HSE06 predicts that the Ca_Ga–Sc_Ga center in GaN (charge 0, spin 1/2, about C1 symmetry, nucleus: Ga with 4 N at 1.92 to 1.96 Å, 1.96 Å from the atom with the most spin, the higher in isotropic coupling's size of 2 such) (remark: the isotropic part lacks core polarization) has a principal value of A(⁶⁹Ga) closest to zero of -93.4 MHz, an intermediate-magnitude principal value of the ⁶⁹Ga hyperfine tensor of -96.2 MHz and a gallium-69 hyperfine parameter along the principal axis of strongest coupling of -98.3 MHz.